Simulation summary

* C20H20CoN2O8 (space group P-1): r2SCAN+rVV10 average partial charge on nitrogen by Bader partitioning -1.32 e, average partial charge on hydrogen by Bader partitioning 0.19 e, average partial charge on cobalt by Bader partitioning 1.43 e, average partial charge on carbon by Bader partitioning 0.36 e, average partial charge on oxygen by Bader partitioning -1.24 e
* TaRu6Ga5 (space group Cmmm): r²SCAN (remark: metallic, and in good metals electrons carry most of the heat) B/G 2.16, speed of longitudinal sound waves 5.81 km s⁻¹, vt 3.11 km s⁻¹, Debye-averaged speed of sound 3.47 km s⁻¹, Debye temp. 431 K, minimum lattice thermal conductivity κ_min 1.2 W/m-K
* hexagonal Ti6PtSb2 (space group No. 189): r²SCAN ε′(633 nm) -2.1, optical dielectric constant (imaginary part, 633 nm) 22
* orthorhombic LaGaO3 (space group No. 62): r²SCAN electron effective mass along a 0.40 m0, electron effective mass along the b axis 0.49 m0, conduction-band effective mass along c 0.58 m0
* monoclinic ZrSn2Br8 (space group No. 12): r2SCAN+rVV10 shifted to the HSE06 gap refractive index at 589 nm for light polarized along b 2.30, refractive index at 589 nm at 26° to the c axis 2.43, index of refraction at 589 nm along a principal axis tilted 45° from a 2.58
* orthorhombic BaCa2Zr2O7 (space group No. 44): r²SCAN closest Zr–O contact distance 2.04 Å, closest Ca–O contact distance 2.23 Å, closest Ba–O contact distance 2.93 Å
* Co3Al4 (space group R-3m): r²SCAN occupation n_3d per Co atom 8.1, DOS-weighted average of E − EF over occupied Co 3d states -1.62 eV, occupation n_3p per Al atom 2.2, DOS-weighted average of E − EF over occupied Al 3p states -3.76 eV
* orthorhombic ScPdAl (space group No. 62): r²SCAN average partial charge on scandium by Bader partitioning 1.58 e, average partial charge on palladium by Bader partitioning -2.80 e, average partial charge on aluminum by Bader partitioning 1.22 e
* tetragonal CsRbCaH4 (space group No. 107): r²SCAN average partial charge on cesium by Bader partitioning 0.76 e, average partial charge on rubidium by Bader partitioning 0.80 e, average partial charge on calcium by Bader partitioning 1.50 e, average partial charge on hydrogen by Bader partitioning -0.76 e
* monoclinic K2MgZr2S6 (space group No. 12): r2SCAN+rVV10 heat of formation -1.79 eV/atom
* trigonal NaRhTeO6 (space group No. 163): r²SCAN calculated band-gap energy (incl. SOC) 0.00 eV
* cubic ScCoPdSn (space group No. 216): r²SCAN largest local spin moment inside an integration sphere 1.71 μ_B